First-principles data

formula; system; method; remark; vertical electron affinity [eV]; adiabatic electron affinity [eV]; anion vertical detachment energy [eV]
gaseous W(CO)5(py); name: pentacarbonyl(pyridine)tungsten; ωB97M-V//ωB97X-D3(BJ); not checked against measurements; 0.51; 0.81; 0.93